DFT results

According to PBE, the (0001) surface of NbCo3 (space group P63/mmc) (4.1 Å film) has a work function of 4.6 eV.
According to PBEsol, ordered Ga0.5Al0.5N (010) (space group Cm) (7.9 Å film) has an ionization energy of 5.8 eV.
At the PBE level, AgO4I (110) (space group I-42m) (11.1 Å film) shows an ionization energy of 6.9 eV.
At the LDA level, lanthanum yttriate (010) (space group P21/m) (5.6 Å film) shows an ionization energy of 4.1 eV.
At the PBEsol+D3(BJ) level, a 2D slab of ordered GaTe0.25Se0.25S0.5 (space group Cm) (2 layers) (remark: doubtful) shows an ionization energy of 5.6 eV.
At the PBE level, CoNi2Al3 (10-10) (space group P-3m1) (14.0 Å film) shows a theoretical band gap of 0.0 eV.
According to PBE, Ge2ScSbTe5 (010) (space group Cm) (11.9 Å film) (remark: doubtful: it includes the strain energy of another functional's geometry) has a surface energy of 0.1 J/m².
At the LDA level, NbTi3Si2Ge2 (space group Pmmm) shows a density of states within about 0.4 eV of the Fermi level of 0.622 states/eV per atom.
At the r2SCAN level, a 2D slab of ordered MoSeS0.5Te0.5 shows an electron affinity of 4.0 eV.
According to PBE, the (11-20) surface of InAlNSb (space group R3m) (3.9 Å film) has a mean distance to the nearest neighbour of 2.087 Å, a distance between the film's outermost nuclei of 3.217 Å and a shortest distance between two atoms of 1.804 Å.
According to r2SCAN, the (001) surface of stishovite (SiO2) (space group P42/mnm) (6.7 Å film) has a mean distance to the nearest neighbour of 1.698 Å, a distance between the film's outermost nuclei of 5.572 Å and a shortest distance between two atoms of 1.650 Å.
According to r2SCAN, a sheet of WMo3S8 (space group Pm) (1 layer) has an ionization energy of 6.1 eV.
According to LDA, breithauptite (nickel monoantimonide) has a density of states within about 0.4 eV of the Fermi level of 0.553 states/eV per atom.
At the r2SCAN level, CsAg3S2 (100) (space group C2/m) (7.3 Å film) shows an electron affinity of 2.9 eV.
At the LDA level, a neutral carbon vacancy (site 4 of 5) in ordered Sn0.2Si0.8C (space group Cm) (30-atom cell, from the pure elements) (remark: doubtful: it includes the strain energy of another functional's geometry) shows a formation energy of 4.6 eV.
According to LDA, germanium-site indium in ordered Ge0.5Si0.5C (space group P-4m2) (1 in 8) has a substitution energy of 3.0 eV.